First-principles data

compound	system	method	remark	product energy minus the sum of the isolated reactant energies [eV]
a-SiO2 (1.4 free OH nm⁻²)	etch step (*O)3Si(OH) + HCl(g) → (*O)2SiCl(OH) + *OH (HCl breaking the Si-O back bond), Si site, reactant r(Si-O) = 1.62, 1.64, 1.64, 1.66 Å, rupture of the 1.66 Å bond, A_cell = 1.45 nm²	RPBE//r²SCAN+rVV10	not checked against measurements; one patch of a glass that a learned potential made; one site of one small amorphous model; other bonds change too; the surface is metastable, as it has a lower form	-0.97